1. Cs2PbCdBr3Cl3 (space group Cmmm): PBE (remark: doubtful: the cell and its end members may not have kept one structure) energy of mixing from Cs2PbCdCl6 and Cs2PbCdBr6 in the P4/mmm structure 13.08 meV/atom